TS of the ligand exchange SiHCl₃(g) + Ga(CH₃)₃(g) → SiHCl₂CH₃(g) + Ga(CH₃)₂Cl(g), on the singlet potential energy surface; ωB97X-D3(BJ); magnitude of ν_imag: 102 cm⁻¹; q_Hirshfeld (first reactant fragment): -0.17 e